Computed values

When Sc-substituted wurtzite AlN (12.5% cation-site substitution) (no applied stress, one quasirandom Al₄₂Sc₆N₄₈ supercell, single-domain homogeneous reversal by way of the h-BN-type structure) is calculated with PBEsol, the ½ΔP on switching, c-axis component is 125.6 μC/cm². We ran r2SCAN+rVV10 on wurtzite AlN with 33.3% Sc on the cation sublattice, the Sc atoms occupying only every other basal plane (zero stress, Al₃₂Sc₁₆N₄₈ supercell, homogeneous polarization switching via the layered hexagonal phase) and found that its ½ΔP on switching, c-axis component is 115.2 μC/cm², its average relative displacement of anions and cations on polarization reversal is 1.126 Å and its average effective charge carried by an anion during switching is -2.96 e. We ran r2SCAN on polar Pca2₁ orthorhombic ZrO₂ (biaxial strain +3% in the (001) film plane, domain-wall-free polarization switching through the t-phase) (remark: not checked against measurements; the tetragonal structure is no minimum here, so the path may pass by others) and found that its ½ΔP on switching, c-axis component is 36.8 μC/cm². We ran LDA on Ga-substituted wurtzite AlN (66.7% cation-site substitution) (no applied stress, one quasirandom Ga₃₂Al₁₆N₄₈ supercell, single-domain homogeneous reversal by way of the h-BN-type structure) and found that its ½ΔP on switching, c-axis component is 137.3 μC/cm². When wurtzite Al0.67Sc0.33N with B on 16.7% of the cation sites ((0001) film at -3% biaxial strain, one quasi-random Al24Sc16B8N48 cell, uniform polarization reversal through the layered hexagonal structure) is calculated with r2SCAN, the ½ΔP on switching, c-axis component is 119.2 μC/cm². We ran r2SCAN+rVV10 on Sc-substituted wurtzite GaN (50% cation-site substitution) (uniform switching path through layered-hexagonal, (0001) film, ε_biax = +3%, one quasirandom Ga₂₄Sc₂₄N₄₈ cell) and found that its ½ΔP on switching, c-axis component is 71.3 μC/cm², its average relative displacement of anions and cations on polarization reversal is 0.679 Å and its average effective charge carried by an anion during switching is -3.32 e. We ran PBEsol on Ga-substituted wurtzite Al₀.₈₃Sc₀.₁₇N (33.3% cation-site substitution) (no applied stress, one quasirandom Al₂₄Ga₁₆Sc₈N₄₈ supercell, single-domain homogeneous reversal by way of the h-BN-type structure) and found that its ½ΔP on switching, c-axis component is 125.4 μC/cm². When wurtzite GaN with Y on 33.3% of the cation sites (stress-free, one quasi-random Ga32Y16N48 cell, uniform polarization reversal through the layered hexagonal structure) is calculated with r2SCAN, the ½ΔP on switching, c-axis component is 105.9 μC/cm². When Y-substituted wurtzite GaN (16.7% cation-site substitution) (uniform switching path through layered-hexagonal, (0001) film, ε_biax = -1%, one quasirandom Ga₄₀Y₈N₄₈ cell) is calculated with PBEsol, the ½ΔP on switching, c-axis component is 125.2 μC/cm². We ran PBEsol on B-substituted wurtzite AlN (16.7% cation-site substitution) (uniform switching path through layered-hexagonal, (0001) film, ε_biax = +1%, one quasirandom Al₄₀B₈N₄₈ cell) and found that its ½ΔP on switching, c-axis component is 137.4 μC/cm². We ran r2SCAN+rVV10 on wurtzite GaN with Sc on 25% of the cation sites, with the dopants filling adjacent basal planes in turn (stress-free, Ga36Sc12N48 cell, uniform polarization reversal through the layered hexagonal structure) and found that its ½ΔP on switching, c-axis component is 124.1 μC/cm², its average relative displacement of anions and cations on polarization reversal is 1.274 Å and its average effective charge carried by an anion during switching is -2.93 e. We ran LDA on polar orthorhombic (Pca21) ZrO2 with Y on 12.5% of the cation sites and compensating vacancies on 3.12% of the O sites, with the dopants filling adjacent cation planes in turn, normal to the polar phase's a axis (stress-free, Zr28Y4O62 cell, uniform polarization reversal through the tetragonal structure) (remark: the polar phase is strongly distorted; includes an atom's hop to another site) and found that its ½ΔP on switching, c-axis component is 31.8 μC/cm².